Simulation summary

DFT (r2SCAN) gives Ga2CS (space group I-42d) (constrained to the Al2CS lattice) a mean nearest-neighbor separation of 2.060 Å and a Ga-site bond length averaged over the 2 nearest neighbours of 1.955 Å.